DFT results

α-cristobalite SiO2(101) with 4.9 single silanols per nm², band of the symmetric Si-C stretch of CH3 bonded to Si (mixed with the symmetric Si-O stretch of O bonded to two Si; one mode per cell) at the reacting site before the step O-SiMe3* + SiH2(NEt2)2 → O-SiH2(NEt2)* + SiMe3(NEt2) (earlier: SiMe3(NMe2) binds at O-H and loses NMe2 as HNMe2), 1.6 nm² cell | rev-vdW-DF2 (remark: not checked against measurements; less sure, as it couples to atoms that were held) | infrared intensity (per cell, field normal to the surface): 5.1 km/mol